1. m-HfO2(-111) with surface chlorine in both bridging (6.9 nm⁻²) and terminal (2.3 nm⁻²) positions, reaction Ru(dmbd)(CO)3 → Ru(dmbd)(CO)2* + CO (Ru(dmbd)(CO)3 = tricarbonyl(2,3-dimethylbutadiene)ruthenium), lateral cell area 1.31 nm², under 10 Pa of gas: transition-state theory on r2SCAN+rVV10 (remark: this method missed its lab check on sticking probabilities; includes the strain of a crowded layer) Arrhenius activation energy of the reaction from the adsorbed state (250 °C) 1.72 eV, log10 of the prefactor of the reaction from the adsorbed state in s⁻¹ (250 °C) 14.0, log10 of the rate constant of the reaction from the adsorbed state in s⁻¹ (250 °C) -2.5, log10 of the reverse rate constant in s⁻¹ (250 °C) 8.9, log10 of the reaction probability per collision (250 °C) -15.7